Simulation summary

Within r2SCAN+rVV10//rev-vdW-DF2, the dissociation of adsorbed N2H4 into adsorbed NH2NH and H on O-precovered Ru(0001) (11.8 O atoms per nm²) (lateral cell area: 1.02 nm²) (remark: the same calculation in rev-vdW-DF2 missed its lab check on clean surfaces' barriers; any barrier to entering the layer is left out) is found to have an energy of the transition state relative to the gas-phase reactant of -0.04 eV.
the reaction Mo((CH3)3CN)2(N(CH3)2)2* → Mo((CH3)3CN)(N(CH3)2)2* + (CH3)3CN* on Mo(110) precovered with 3.4 C2H5 per nm² (1.75 nm² cell) was studied in RPBE//rev-vdW-DF2, where its energy of the transition state relative to the gas-phase reactant equals 3.57 eV and its energy of the transition state less that on the clean surface, both relative to the gas equals 3.80 eV.